{"compound": "bare MgO(100)", "system": "recoil ejection of Mg from the surface, kick 50° from the outward normal at a random open azimuth to the Mg atom, which has 5 Mg-O bonds to the surface and lies 0.04 Å below the highest atom, 1.41 nm² cell at 0 K, one trajectory after a recoil of 18.21 eV", "method": "r²SCAN molecular dynamics", "instantaneous Ek of Mg in the surface-normal direction at 6.9 fs [eV]": 6.98, "instantaneous Ek of Mg in the surface-normal direction at 13.82 fs [eV]": 7.19, "instantaneous Ek of Mg in the surface-normal direction at 20.59 fs [eV]": 6.53, "instantaneous Ek of Mg in the surface-normal direction at 28.21 fs [eV]": 4.94, "instantaneous Ek of Mg in the surface-normal direction at 36.98 fs [eV]": 3.38, "instantaneous Ek of Mg in the surface-normal direction at 47.12 fs [eV]": 2.22}